Computed values

CH3O adsorbed on (0001)-oriented ruthenium after prior adsorption of 1.3 C₅H₅ groups per nm², 1.59 nm² surface supercell by rev-vdW-DF2 (remark: this method missed its lab check on clean surfaces; the clean surface's cell may differ in width) → weakening of adsorption relative to the clean surface (positive if weaker) 0.08 eV
adsorbed HCO on Mo(110) with preadsorbed C6H6 at 1.7 per nm², 1.75 nm² surface supercell by optB88-vdW//rev-vdW-DF2 (remark: the same calculation in rev-vdW-DF2 missed its lab check on clean surfaces; the clean surface's cell may differ in width) → weakening of adsorption relative to the clean surface (positive if weaker) -0.02 eV